Simulation summary

boron nitride (F-43m), H in an interstitial position (H_i), charge 0, spin 1/2, about C3v symmetry by r²SCAN on HSE06 geometries => integrated spin density summed over all B sites 0.58 electrons, integrated spin density summed over all H sites 0.15 electrons, integrated spin density summed over all N sites 0.28 electrons